1. C3GeSi3Sn (space group P3m1): DFT (r2SCAN) density of states within about 0.4 eV of the Fermi energy 0.092 states/eV per atom
2. CSi7 (space group P-43m), lithium substitutional on silicon (Li_Si) (next to 1 C), substitution level 1/28: DFT (PBE) density of states within about 0.4 eV of the Fermi energy 0.188 states/eV per atom
3. SrPb3 (space group Pm-3m): DFT (r2SCAN) (remark: doubtful) density of states within about 0.4 eV of the Fermi energy 0.428 states/eV per atom
4. HfS3SnTe (space group Pm): PBE+D3(BJ) density of states within about 0.4 eV of the Fermi energy 0.206 states/eV per atom, enthalpy of mixing ΔH_mix from the P2/m end members HfSnS4 and HfSnTe4 -5.031 meV atom⁻¹